Q: What does r2SCAN+rVV10 give for the reaction SiCl2(g) + H* → SiHCl2* (insertion in a surface bond) at a surface Si atom that is rebonded to a step on stepped H-covered Si(001)-(2×1) with SB steps of the rebonded type (slab model with a 4.73 nm² lateral cell)?
A: The Si-Si bond length of the newly formed bond in the product is 2.33 Å and the Si-H bond length of the newly formed bond in the product is 1.48 Å.